{"formula": "gaseous GaCl3(thf)", "case": "name: trichloro(tetrahydrofuran)gallium", "xc": "binary-encounter-Bethe (BEB) theory on Hartree-Fock orbitals with an ωB97M-V threshold", "remark": "this method missed its lab check", "σ_max (total electron-impact ionization) [Å²]": 22.0}
{"formula": "gaseous HfOF2", "case": "name: difluorooxohafnium", "xc": "binary-encounter-Bethe (BEB) theory on G0W0 levels//ωB97X-D3(BJ)", "remark": "not checked against measurements", "σ_max (total electron-impact ionization) [Å²]": 8.34, "position of the maximum in the electron ionisation cross-section [eV]": 99}
{"formula": "gaseous GaFBr2", "case": "name: dibromofluorogallium", "xc": "binary-encounter-Bethe (BEB) theory on Hartree-Fock orbitals with an ωB97M-V threshold", "remark": "this method missed its lab check", "σ_max (total electron-impact ionization) [Å²]": 10.5}
{"formula": "gaseous CdCl", "case": "name: cadmium monochloride", "xc": "binary-encounter-Bethe (BEB) theory on Hartree-Fock orbitals with an ωB97M-V threshold", "remark": "this method missed its lab check", "σ_max (total electron-impact ionization) [Å²]": 7.74}
{"formula": "gaseous GeH(SiH3)", "case": "name: hydrido(silyl)germanium", "xc": "binary-encounter-Bethe (BEB) theory on G0W0 levels//ωB97X-D3(BJ)", "remark": "this method missed its lab check", "σ_max (total electron-impact ionization) [Å²]": 9.74}
{"formula": "gaseous WO(OH)", "case": "name: hydroxooxotungsten", "xc": "binary-encounter-Bethe (BEB) theory on G0W0 levels//ωB97X-D3(BJ)", "remark": "not checked against measurements", "σ_max (total electron-impact ionization) [Å²]": 9.18, "position of the maximum in the electron ionisation cross-section [eV]": 79}
{"formula": "gaseous Si(allyl)(OMe)3", "case": "name: (allyl)trimethoxysilane", "xc": "binary-encounter-Bethe (BEB) theory on Hartree-Fock orbitals with an ωB97M-V threshold", "remark": "this method missed its lab check", "σ_max (total electron-impact ionization) [Å²]": 22.0}
{"formula": "gaseous Rh(iPr-amd)(CO)2", "case": "name: dicarbonyl(N,N'-diisopropylacetamidinato)rhodium", "xc": "binary-encounter-Bethe (BEB) theory on G0W0 levels//ωB97X-D3(BJ)", "remark": "not checked against measurements", "σ_max (total electron-impact ionization) [Å²]": 40.0, "position of the maximum in the electron ionisation cross-section [eV]": 77}
{"formula": "gaseous ReO2H", "case": "name: hydridodioxorhenium", "xc": "binary-encounter-Bethe (BEB) theory on G0W0 levels//ωB97X-D3(BJ)", "remark": "not checked against measurements; a ground state's spin is unsure", "σ_max (total electron-impact ionization) [Å²]": 8.30, "position of the maximum in the electron ionisation cross-section [eV]": 86}
{"formula": "gaseous Mo(NCMe)2", "case": "name: bis(acetonitrile)molybdenum", "xc": "binary-encounter-Bethe (BEB) theory on G0W0 levels//ωB97X-D3(BJ)", "remark": "not checked against measurements", "σ_max (total electron-impact ionization) [Å²]": 20.4, "position of the maximum in the electron ionisation cross-section [eV]": 72}
{"formula": "gaseous ZnCl2(OMe2)", "case": "name: dichloro(dimethyl ether)zinc", "xc": "binary-encounter-Bethe (BEB) theory on G0W0 levels//ωB97X-D3(BJ)", "remark": "this method missed its lab check", "σ_max (total electron-impact ionization) [Å²]": 16.6}
{"formula": "gaseous LaCl2(NHtBu)", "case": "name: (tert-butylamido)dichlorolanthanum", "xc": "binary-encounter-Bethe (BEB) theory on G0W0 levels//ωB97X-D3(BJ)", "remark": "not checked against measurements", "σ_max (total electron-impact ionization) [Å²]": 27.0, "position of the maximum in the electron ionisation cross-section [eV]": 70}